According to r2SCAN-D4//ωB97X-D3(BJ), gaseous RuO2(SiH3O)2 has an energy of the triplet relative to the singlet of 19.8 kJ/mol.

At the ωB97M-V//PBE0-D3(BJ) level, gaseous HfH2 (remark: spin-contaminated) shows an energy of the triplet relative to the singlet of 29.1 kJ/mol.

According to PBE0-D3(BJ), gaseous Os(CO)3 has an energy of the triplet relative to the singlet of 36.7 kJ/mol.

At the r2SCAN-D4//ωB97X-D3(BJ) level, gaseous Mo(N(CH3)2)3Cl shows an energy of the triplet relative to the singlet of 3.2 kJ/mol.